Calculated properties

Crystal; Space group; Theory; Result
Ba2GeS5; Cm, monoclinic; r2SCAN+rVV10; "Ge NQCC (absolute value) 35.4 MHz; maximum germanium nuclear quadrupole resonance (NQR) frequency 5.82 MHz"
Pt5Ni4Co4; I4/m, tetragonal; r2SCAN; "Ni NQCC (absolute value) 8.12 MHz; maximum nickel nuclear quadrupole resonance (NQR) frequency 4.10 MHz"